First-principles data

| compound | space group | method | highest spin moment of any atom [μB] |
|---|---|---|---|
| rhombohedral FeMnO<sub>6</sub>ScSr | R3 | PBE | 3.795 |